SevenNet-l3i5 (machine-learned potential) predicts that the (112̄0) surface plane of ordered Sn₀.₅Ge₀.₅Se₀.₅Te₀.₅ (space group R3m, #160) (8.4 Å slab) has a γ_surf of 0.21 J/m^2.
r2SCAN predicts that the (100) surface plane of yttrium nickel borocarbide (space group I4/mmm, #139) (3.5 Å slab) (remark: doubtful: it includes the strain energy of another functional's geometry) has a γ_surf of 2.27 J/m^2.
PBE gives the (0001) surface of Sc2O3 (space group R-3c) (9.6 Å film) a γ_surf of 1.22 J/m^2.
PBEsol gives the (001) surface of HfZr2N3 (space group Immm) (9.6 Å film) a γ_surf of 2.77 J/m^2.
WC predicts that the (001) surface of MnAl12 (space group Im-3) (11.1 Å film) (remark: doubtful: it includes the strain energy of another functional's geometry) has a γ_surf of 1.29 J/m^2.
PBEsol gives the (010) surface plane of ordered Hf₀.₅Ti₀.₅Si (space group P2₁/m, #11) (5.5 Å slab) a γ_surf of 2.09 J/m^2.
SevenNet-0 (machine-learned potential) predicts that the (100) surface plane of CoNi₂Si₆ (space group Immm, #71) (5.7 Å slab) has a γ_surf of 0.96 J/m^2.
PW91 predicts that the (100) surface of Ga2Al3Sb5 (space group C2) (19.4 Å film) (remark: doubtful: it includes the strain energy of another functional's geometry) has a γ_surf of 0.81 J/m^2.